When rhombohedral dibismuth triselenide in R-3m, #166 (temperature: 300) is calculated with HSE06+D3, the κ$_{L}$,c (300 K, BTE, HSE06) is 1.34 W m⁻¹ K⁻¹. Experiment gives Bi2Se3 (R-3m) a thermal conductivity of 2.4 W/(m K) (tetradymite, 300 K).
We ran HSE on BaSiF6 in R-3m (temperature: 300) and found that its κ$_{L}$,c (300 K, BTE, HSE06) is 2.80 W m⁻¹ K⁻¹.
When GaAl4Sb5 in I-4 (temperature: 300) is calculated with HSE, the κ$_{L}$,c (300 K, BTE, HSE06) is 39.90 W m⁻¹ K⁻¹.
We ran HSE on chalcopyrite zinc silicon diarsenide (temperature: 300) and found that its κ$_{L}$,c (300 K, BTE, HSE06) is 20.76 W m⁻¹ K⁻¹. When it is measured, the thermal conductivity is 14 W/(m K) (298 K).
We ran HSE on MgZnSeS in P3m1, #156 (temperature: 300) and found that its κ$_{L}$,c (300 K, BTE, HSE06) is 13.24 W m⁻¹ K⁻¹.
We ran HSE on AgMg2InSe4 in Pmn21 (temperature: 300) and found that its κ$_{L}$,c (300 K, BTE, HSE06) is 2.68 W m⁻¹ K⁻¹.
When MgB2O4 in Pbcn (temperature: 300) is calculated with HSE, the κ$_{L}$,c (300 K, BTE, HSE06) is 4.19 W m⁻¹ K⁻¹.
We ran HSE on dolomite CaMg(CO3)2 in R-3 (temperature: 300) and found that its κ$_{L}$,c (300 K, BTE, HSE06) is 6.18 W m⁻¹ K⁻¹. In the lab, CaMg(CO3)2 (R-3) shows a thermal conductivity of 4.3 W/(m K) (dolomite, single crystal, along c, 298 K).
We ran HSE on BeAl2SiN4 in Pc (temperature: 300, grain: 20) and found that its κ$_{L}$,c (300 K, BTE, HSE06) is 125.53 W m⁻¹ K⁻¹.
We ran HSE on O3-NaScO$_{2}$ (temperature: 300) and found that its κ$_{L}$,c (300 K, BTE, HSE06) is 6.59 W m⁻¹ K⁻¹.
We ran HSE on kyawthuite (BiSbO4) in C2/c (temperature: 300) and found that its κ$_{L}$,c (300 K, BTE, HSE06) is 9.55 W m⁻¹ K⁻¹.
We ran HSE on CaAl9HfO15(BO3) in P63/m (temperature: 300) and found that its κ$_{L}$,c (300 K, BTE, HSE06) is 7.45 W m⁻¹ K⁻¹.
When ZnBeO$_{2}$ in Pna2$_{1}$, #33 (temperature: 300) is calculated with HSE, the κ$_{L}$,c (300 K, BTE, HSE06) is 23.92 W m⁻¹ K⁻¹.
When defect chalcopyrite ZnGa2Te4 in I-4 (temperature: 300, grain: 1) is calculated with HSE, the κ$_{L}$,c (300 K, BTE, HSE06) is 5.98 W m⁻¹ K⁻¹.
When Y2BeO4 in Pnma (temperature: 300) is calculated with HSE, the κ$_{L}$,c (300 K, BTE, HSE06) is 3.64 W m⁻¹ K⁻¹.
When stannite CuZn$_{2}$InS$_{4}$ (temperature: 300) is calculated with HSE, the κ$_{L}$,c (300 K, BTE, HSE06) is 13.64 W m⁻¹ K⁻¹.
We ran HSE on HgCd$_{4}$S$_{5}$ in R3m, #160 (temperature: 300) and found that its κ$_{L}$,c (300 K, BTE, HSE06) is 2.59 W m⁻¹ K⁻¹.
We ran HSE on magnesium antimonate (MgSb$_{2}$O$_{6}$) in P-31m, #162 (temperature: 300) and found that its κ$_{L}$,c (300 K, BTE, HSE06) is 6.74 W m⁻¹ K⁻¹.